| Compound | Functional | Result |
|---|---|---|
| Σ11(113) grain boundary in rhodium with silicon replacing the host atom at the most spacious site | r2SCAN | segregation energy normalized by the number of defects -0.358 eV; excess volume per unit area 1.01 Å |
| a Σ13(510) grain boundary in Mo with B in hole 1 | PET-MAD (a learned potential) | segregation energy normalized by the number of defects -3.47 eV; grain boundary excess energy -0.508 J/m²; excess volume per unit area 0.304 Å |
| Σ5(310) Mo grain boundary with Si at interstitial site 1 and Cl at the loose substitutional site | PET-MAD (a learned potential) | segregation energy normalized by the number of defects -1.15 eV; grain boundary excess energy -0.714 J/m²; excess volume per unit area 1.97 Å |
| Σ9(114) grain boundary in Ir, second form, with its tight atom taken out | PET-MAD (a learned potential) | segregation energy normalized by the number of defects -0.627 eV; grain boundary excess energy 1.90 J/m²; excess volume per unit area 0.473 Å |